| compound | space group | case | theory | remark | result |
|---|---|---|---|---|---|
| amorphous-phase Ga2O3 | - | O atom (bonded to 3 Ga; 3.35 Å from the defect) at interstitial H (charge -1; as a hydroxyl; nearest metals Ga at 2.4 Å, Ga at 2.5 Å, Ga at 2.7 Å, Ga at 3.3 Å and Ga at 3.3 Å) | r²SCAN | not checked against measurements; a learned potential made the glass; metals trap two of the electrons; includes a lasting rearrangement of the glass; without the cell's charged background, about 0.2 eV higher per unit of positive charge; with the core hole its sign may differ | initial-state O 1s binding-energy shift (relative to its element's mean in the defect-free film) -0.51 eV; initial-state O 1s binding-energy shift (relative to the same atom without the defect) -0.09 eV |
| sixfold-coordinated site on GaF3(01-12) | - | reaction Ga* + 3 F* + 3 HNMe2(g) → Ga vacancy + Ga(NMe2)3(g) + 3 HF(g) at a top Ga atom (originally bonded to 6 F), surface unit cell of 2.01 nm² | r2SCAN+rVV10 | this method missed its lab check on which materials etch | overall reaction energy per atom removed 6.17 eV |
| amorphous In-Ga-Zn-O (In:Ga:Zn = 2:1:2) | - | O atom (bonded to 3 In and 1 Zn; 2.77 Å from the defect) at an O vacancy (charge +2; the missing O was bonded to 2 In and 1 Zn; nearest metals In at 2.2 Å, In at 2.3 Å, Zn at 2.5 Å, Zn at 2.9 Å and Ga at 3.5 Å) | HSE06 on r2SCAN geometries | such values missed their lab check; a learned potential made the glass | quadrupole coupling C_Q of ¹⁷O -2.80 MHz |
| HfSiO4 | I41/amd | Al on Si's site next to F on O's site, charge -1, spin 1/2, about Cs symmetry, nucleus: O with 1 Si at 1.60 Å and 2 Hf at 2.14 to 2.18 Å, 2.14 Å from the atom with the most spin | r2SCAN on HSE06 geometries | this charge is never the stable one; in a test radical the isotropic part was over 25% off the all-electron value | isotropic ¹⁷O hyperfine coupling a 3.08 MHz; axial ¹⁷O hyperfine coupling b (A∥ = a + 2b) -1.54 MHz |
| interstitial Mn atom in fluorinated silicate glass (SiOF) containing 7% F | - | q = 0, average of the lowest-energy sites of the cells | DD-PBE0 on r2SCAN geometries | not checked against measurements; the glass is a bond-switching model | solution energy (against a free Mn atom) -0.53 eV |
| amorphous oxide of In and Ga in the atomic ratio 1:5 | - | Ga atom (bonded to 4 O; to 5 O without the defect; 3.08 Å from the defect) at an O vacancy (charge +2; the missing O was bonded to 3 Ga; nearest metals Ga at 2.1 Å, Ga at 2.4 Å, Ga at 3.0 Å, Ga at 3.1 Å and Ga at 3.6 Å) | r²SCAN | not checked against measurements; a learned potential made the glass; includes a lasting rearrangement of the glass; without the cell's charged background, about 0.2 eV higher per unit of positive charge; with the core hole its sign may differ | initial-state Ga 1s binding-energy shift (relative to its element's mean in the defect-free film) -0.30 eV; initial-state Ga 1s binding-energy shift (relative to the same atom without the defect) -0.01 eV |
| amorphous SiO2 with 1.4 free OH per nm² | - | ligand transfer O* + BF3 → O-BF2* + F*, which hands F to a top Si atom (originally bonded to 4 O), 1.45 nm² cell | rev-vdW-DF2//r2SCAN+rVV10 | not checked against measurements; one patch of a glass that a learned potential made; the site is in a strained three-membered ring; the surface is metastable, as it has a lower form | adsorption energy before reaction (negative if bound) -0.39 eV; reaction energy (from the separated reactants to the product) -1.64 eV |
| rutile TiO2 | No. 136 | nickel at the titanium position, charge -1, spin 1/2, about C2h symmetry, nucleus: O with 2 Ti at 1.87 Å and 1 Ni at 2.05 Å, 2.05 Å from the atom with the most spin, mean of 2 alike | DD-PBE0 on HSE06 geometries | - | isotropic ¹⁷O hyperfine coupling a -60.4 MHz; axial ¹⁷O hyperfine coupling b (A∥ = a + 2b) -8.30 MHz; quadrupole coupling eQVzz/h of ¹⁷O -2.46 MHz; net spin on the atom (in its Voronoi cell) 0.054 electrons |
| β-Si3N4 | No. 176 | boron at the silicon position, charge state q = 0, spin S = 1/2 | r²SCAN | - | distance from B to N (the nearest N) 1.58 Å; stretching force constant between B and N (the nearest N) 6.5 eV/Å²; distance from B to N (the 2nd to 3rd nearest N) 1.59 Å; stretching force constant between B and N (the 2nd to 3rd nearest N) 6.1 eV/Å²; distance from B to N (the 4th nearest N) 1.72 Å; stretching force constant between B and N (the 4th nearest N) -0.7 eV/Å² |
| amorphous oxide of In and Ga in the atomic ratio 2:1 | - | In atom (bonded to 6 O; to 7 O without the defect; 2.16 Å from the defect) at an O vacancy (charge +2; the missing O was bonded to 2 In and 1 Ga; nearest metals Ga at 2.0 Å, In at 2.2 Å, In at 2.6 Å, In at 3.0 Å and Ga at 3.4 Å) | r²SCAN | such values missed their lab check, which had only other elements; a learned potential made the glass | quadrupole coupling C_Q of ¹¹⁵In -185 MHz; field-gradient asymmetry η 0.43 |
| gas-phase activation of PH3 by Ru(tmm)(CO)2 leading to the oxidative addition product RuH(PH2)(tmm)(CO)2 | - | tmm: trimethylenemethane | r2SCAN-D4//ωB97X-D3(BJ) | the same calculation in ωB97M-V missed its lab check on transition metals' reaction enthalpies; a species has a lower, rearranged form; a species is a high-lying triplet, not what would really form | reaction enthalpy at 298 K 55.6 kJ/mol |
| C-type Y2O3 | - | oxygen self-interstitial, charge +1, C1 symmetry, local vibrational mode: the only one, mainly a stretch of O-O | HSE06 at r2SCAN's lattice | its lab check passed, but had no case like this | harmonic wavenumber 1273 cm-1 |